formula	symmetry	case	method	remark	result
cubic KNaCdSn intermetallic	F-43m, #216	-	DFT-PBEsol	-	lowest optical phonon at the zone centre (negative if imaginary) 82.09 cm⁻¹
tetragonal YAlV₂O₈ (yttrium aluminum vanadium oxide)	I-4, #82	-	DFT-PBEsol	-	lowest optical phonon at the zone centre (negative if imaginary) -151.1 cm⁻¹; mean electronic relative permittivity 5.639; long-wavelength refractive index (mean over directions) 2.375; birefringence (extraordinary less ordinary index) -0.144
orthorhombic Ba₂Sr₃Pd intermetallic	Immm, #71	-0.8% biaxial strain in the (001) plane	PET-OMAD-S (machine-learned potential)	-	lowest optical phonon at the zone centre (negative if imaginary) 28.11 cm⁻¹
rhombohedral Pb₂ZrHfO₆ (lead zirconium hafnium oxide)	R3m, #160	-	DFT-r2SCAN	-	lowest optical phonon at the zone centre (negative if imaginary) -49.44 cm⁻¹
trigonal HfNi₂P₂ (hafnium nickel phosphide)	P-3m1, #164	-	DFT-HSE06	-	lowest optical phonon at the zone centre (negative if imaginary) 128.7 cm⁻¹
triclinic Ti₄Ta₄CrMo intermetallic	P-1, #2	-1.2% biaxial strain in the (001) plane	DFT-r2SCAN	-	lowest optical phonon at the zone centre (negative if imaginary) 87.04 cm⁻¹
WAu3	Pmmm	on the lattice of WPt3	DFT-r2SCAN	-	lowest optical phonon at the zone centre (negative if imaginary) 62.78 cm⁻¹
rhombohedral AgGeP	R3m, #160	-	DFT-PBEsol	-	lowest optical phonon at the zone centre (negative if imaginary) 65.94 cm⁻¹
tetragonal CdSnS₂ (cadmium tin sulfide)	P4/mmm, #123	-	SevenNet-0 (machine-learned potential)	-	lowest optical phonon at the zone centre (negative if imaginary) -62.22 cm⁻¹
rhombohedral MgCd₂WO₆ (magnesium cadmium tungsten oxide)	R3, #146	on the lattice of MgZn2WO6	DFT-PBEsol	-	lowest optical phonon at the zone centre (negative if imaginary) 53.29 cm⁻¹
monoclinic CoAuBi₃ intermetallic	P2₁/m, #11	+2% biaxial strain in the (001) plane, other dimensions held	DFT-PBEsol	-	lowest optical phonon at the zone centre (negative if imaginary) 29.71 cm⁻¹
BeCdGe2As4	I-4	+2% uniaxial strain along [001], other dimensions held	DFT-PBEsol	-	lowest optical phonon at the zone centre (negative if imaginary) 65.56 cm⁻¹
orthorhombic InGa₂AlP₄ (indium gallium aluminum phosphide)	Amm2, #38	-	DFT-PBEsol	-	lowest optical phonon at the zone centre (negative if imaginary) 61.19 cm⁻¹; mean lattice thermal conductivity at 300 K 34.29 W/(m K); mean lattice thermal conductivity at 300 K with a single isotope of each element 34.92 W/(m K)
rhombohedral PtNi intermetallic	R-3m, #166	-	EAM (force field)	-	lowest optical phonon at the zone centre (negative if imaginary) 109.2 cm⁻¹
monoclinic GaOsOCl₄	C2/m, #12	-	r2SCAN+rVV10	-	lowest optical phonon at the zone centre (negative if imaginary) -64.57 cm⁻¹
monoclinic CsInCl₂ (cesium indium chloride)	C2/c, #15	-	PET-OMat-S (machine-learned potential)	doubtful: it relaxed to a cell whose proportions differ from the given one's by over 8%	lowest optical phonon at the zone centre (negative if imaginary) 22.31 cm⁻¹
tetragonal SrCa₃S₄ (strontium calcium sulfide)	P4/mmm, #123	-1.5% uniaxial strain along [110]	r2SCAN+D3(BJ)	-	lowest optical phonon at the zone centre (negative if imaginary) 74.59 cm⁻¹; mean electronic relative permittivity 4.562; long-wavelength refractive index (mean over directions) 2.136
cubic MgCu₃B (magnesium copper boride)	Pm-3m, #221	-	vdW-DF3-opt1	-	lowest optical phonon at the zone centre (negative if imaginary) -34.19 cm⁻¹
CuAu-ordered AlCuSe₂	P-4m2, #115	+1.6% uniaxial strain along [110]	vdW-DF-cx	doubtful: differences from other cells or methods may come from unequal k-meshes, smearings or other settings	lowest optical phonon at the zone centre (negative if imaginary) 54.52 cm⁻¹
RuRhPtAl3	Amm2	-3% biaxial strain in the (001) plane	PET-OMAD-S (machine-learned potential)	-	lowest optical phonon at the zone centre (negative if imaginary) 115.7 cm⁻¹
trigonal IrCu₂ intermetallic	P-3m1, #164	-	DFT-HSE06	-	lowest optical phonon at the zone centre (negative if imaginary) 87.39 cm⁻¹
rhombohedral Al₄InAsSb₄	R3m, #160	-	DFT-PBEsol	-	lowest optical phonon at the zone centre (negative if imaginary) 29.84 cm⁻¹
Rb2AcYSe4	P2/m	-	SevenNet-l3i5 (machine-learned potential)	-	lowest optical phonon at the zone centre (negative if imaginary) 46.83 cm⁻¹
rhombohedral CsK₂InCl₆ (cesium potassium indium chloride)	R3, #146	-	DFT-HSE06	-	lowest optical phonon at the zone centre (negative if imaginary) 39.02 cm⁻¹
corundum-type V₂O₃	-	-1.2% biaxial strain in the (10-10) plane	DFT-PBEsol	doubtful	lowest optical phonon at the zone centre (negative if imaginary) 220.2 cm⁻¹
trigonal CsRbZn₂P₂ (cesium rubidium zinc phosphide)	P-3m1, #164	-	DFT-PBEsol	-	lowest optical phonon at the zone centre (negative if imaginary) 47.80 cm⁻¹
wurtzite ZnO	-	+2.4% biaxial strain in the (10-10) plane, other dimensions held	DFT-PBEsol	-	lowest optical phonon at the zone centre (negative if imaginary) 93.22 cm⁻¹
tetragonal Sn₃Si₇ (tin silicide)	I-4m2, #119	-1.5% uniaxial strain along [110]	SevenNet-l3i5 (machine-learned potential)	-	lowest optical phonon at the zone centre (negative if imaginary) 41.70 cm⁻¹
Ca2Zn3Si	R-3m	-	DFT-PBEsol	-	lowest optical phonon at the zone centre (negative if imaginary) 105.6 cm⁻¹
tetragonal MgCd₄O₅ (magnesium cadmium oxide)	I4/m, #87	-	SevenNet-l3i5 (machine-learned potential)	-	lowest optical phonon at the zone centre (negative if imaginary) 95.24 cm⁻¹
orthorhombic Ca₂Pd₂Si (calcium palladium silicide)	Immm, #71	-	PET-OMAD-S (machine-learned potential)	-	lowest optical phonon at the zone centre (negative if imaginary) 107.7 cm⁻¹
chalcopyrite AlAgSe₂	I-42d, #122	at 2 GPa	DFT-PBEsol	-	lowest optical phonon at the zone centre (negative if imaginary) 13.22 cm⁻¹